r2SCAN, harmonic predicts that Zn2Be3Si5N10 in I-4, #82 has a r2SCAN wavenumber of the lowest Γ-point optical phonon (negative when imaginary) of 167 cm^-1, a r2SCAN maximum zone-center phonon frequency without the nonanalytic correction of 960 cm^-1, a lowest cell-doubling phonon frequency (r2SCAN, negative if imaginary) of 125 cm^-1, a most negative vibrational frequency with the r2SCAN meta-GGA (0 if all frequencies are real) of 0 cm^-1, a phonon cutoff frequency from r2SCAN of 1056 cm^-1 and an average phonon frequency (r2SCAN) of 572 cm^-1.

HSEsol predicts that LiMg15Ge16Sb31S in P1, #1 has a formation enthalpy of -0.12 eV/atom.

DFT (r2SCAN) gives the (001) facet of CaBiO(PO4) in P2_1/c, #14 an ionization potential of 6.13 eV.

DFT (r2SCAN) gives Y4SiTe4 (001) in I4/m, #87 (slab: large) a N adsorption energy (r2SCAN) of -1.01 eV.